Computed values

H2 I1 La1 (R-3m, No. 166), 2D slab, layer number N = 1; optB88-vdW; computed smallest direct gap: 2.437 eV
ScFe2Al4 (I4/mmm), neutral Sc vacancy, 28-atom cell, from the pure elements; SCAN+rVV10 (remark: doubtful: it includes the strain energy of another functional's geometry); formation energy: 0.94 eV
Be1 Cd1 O2 (110) surface (I-42d, No. 122), 9.8 Å thick film; HSE06 hybrid DFT; ionization potential: 6.72 eV
ScVPd14 (P4/mmm); AM05; density of states within about 0.4 eV of the Fermi level: 1.178 states/eV per atom; spin polarisation near the Fermi level: 6.88 %; largest spin moment on one atom: 0.710 μB